First-principles data

r2SCAN meta-GGA run on Ti2V2N3 [#12] finished: electron-phonon coupling constant λ = 0.712, electrons' mean free path at 300 K = 2.268 nm
r2SCAN meta-GGA run on TiNb6In [Pm-3] (remark: doubtful) finished: electron-phonon coupling constant λ = 1.100, electrons' mean free path at 300 K = 1.322 nm
r2SCAN meta-GGA run on SrAlZn2Ga [#44] finished: electron-phonon coupling constant λ = 0.378, electrons' mean free path at 300 K = 10.67 nm
DFT (PBEsol) run on TaV5 [Cmmm] (remark: doubtful) finished: electron-phonon coupling constant λ = 1.398, electrons' mean free path at 300 K = 1.418 nm
DFT (PBEsol) run on Ba2TiNbO6 [#225], external pressure of 2 GPa finished: electron-phonon coupling constant λ = 0.175, electrons' mean free path at 300 K = 14.95 nm
r2SCAN meta-GGA run on TaMoCN [Pmn21], on the lattice of TaNbCN finished: electron-phonon coupling constant λ = 0.703, electrons' mean free path at 300 K = 3.258 nm
r2SCAN meta-GGA run on Y2AlSi3 [#44] finished: electron-phonon coupling constant λ = 0.496, electrons' mean free path at 300 K = 6.604 nm
r2SCAN meta-GGA run on V3Cu [Cmmm] finished: electron-phonon coupling constant λ = 0.616, electrons' mean free path at 300 K = 3.474 nm
DFT (PBEsol) run on BaCd4La [#216], cell parameters taken from BaMg4La finished: electron-phonon coupling constant λ = 0.732, electrons' mean free path at 300 K = 2.926 nm
r2SCAN meta-GGA run on Li2AgIn [F-43m] finished: electron-phonon coupling constant λ = 0.408, electrons' mean free path at 300 K = 12.72 nm
r2SCAN meta-GGA run on W2IrPt [#65] finished: electron-phonon coupling constant λ = 0.598, electrons' mean free path at 300 K = 7.384 nm
r2SCAN meta-GGA run on TaW2CN2 [#8] finished: electron-phonon coupling constant λ = 0.506, electrons' mean free path at 300 K = 6.582 nm
r2SCAN meta-GGA run on Ti2InC MAX phase, (10-10) plane strained biaxially by +3.6% finished: electron-phonon coupling constant λ = 0.149, electrons' mean free path at 300 K = 15.33 nm
r2SCAN meta-GGA run on Nb2Ru2CN [#6], cell parameters taken from Mo2Ru2CN finished: electron-phonon coupling constant λ = 0.814, electrons' mean free path at 300 K = 2.203 nm
DFT (PBEsol) run on TiNb2 [Fd-3m] (remark: doubtful) finished: electron-phonon coupling constant λ = 1.375, electrons' mean free path at 300 K = 0.946 nm
DFT (PBEsol) run on VCu [#11] finished: electron-phonon coupling constant λ = 0.645, electrons' mean free path at 300 K = 3.204 nm
r2SCAN meta-GGA run on AuNiSb [#216] finished: electron-phonon coupling constant λ = 0.480, electrons' mean free path at 300 K = 7.450 nm
r2SCAN meta-GGA run on Zr2TaCN [#5], cell parameters taken from Zr2VCN finished: electron-phonon coupling constant λ = 0.311, electrons' mean free path at 300 K = 7.098 nm
DFT (PBEsol) run on CuAl7 [#69], cell parameters taken from AgAl7 finished: electron-phonon coupling constant λ = 0.628, electrons' mean free path at 300 K = 9.806 nm
r2SCAN meta-GGA run on AgCuSb [#216] finished: electron-phonon coupling constant λ = 0.351, electrons' mean free path at 300 K = 12.31 nm
DFT (PBEsol) run on HfGe [#63] finished: electron-phonon coupling constant λ = 0.268, electrons' mean free path at 300 K = 10.27 nm
r2SCAN meta-GGA run on Pd, +2.4% uniaxial strain parallel to [110] finished: electron-phonon coupling constant λ = 0.404, electrons' mean free path at 300 K = 7.395 nm
r2SCAN meta-GGA run on TiZnAl [#71] finished: electron-phonon coupling constant λ = 0.179, electrons' mean free path at 300 K = 10.97 nm
r2SCAN meta-GGA run on LuRu [#221] finished: electron-phonon coupling constant λ = 0.361, electrons' mean free path at 300 K = 11.49 nm
r2SCAN meta-GGA run on ZrTiWSi6 [#3] finished: electron-phonon coupling constant λ = 0.262, electrons' mean free path at 300 K = 13.86 nm
r2SCAN meta-GGA run on ZrAlSb2 [Amm2] finished: electron-phonon coupling constant λ = 0.295, electrons' mean free path at 300 K = 12.31 nm
r2SCAN meta-GGA run on TaGeSi [#43], cell parameters taken from MoGeSi finished: electron-phonon coupling constant λ = 0.443, electrons' mean free path at 300 K = 7.886 nm
DFT (PBEsol) run on TiRuC [#31] finished: electron-phonon coupling constant λ = 0.430, electrons' mean free path at 300 K = 3.084 nm
r2SCAN meta-GGA run on TaRuPtNi [#47] finished: electron-phonon coupling constant λ = 0.301, electrons' mean free path at 300 K = 7.104 nm
DFT (PBEsol) run on PtAlSi [#216], cell parameters taken from PtGaSi finished: electron-phonon coupling constant λ = 0.520, electrons' mean free path at 300 K = 9.578 nm
DFT (PBEsol) run on Mg2NbPd3 [#123] (remark: doubtful) finished: electron-phonon coupling constant λ = 0.366
DFT (PBEsol) run on InAl3 [#65] finished: electron-phonon coupling constant λ = 0.718, electrons' mean free path at 300 K = 10.60 nm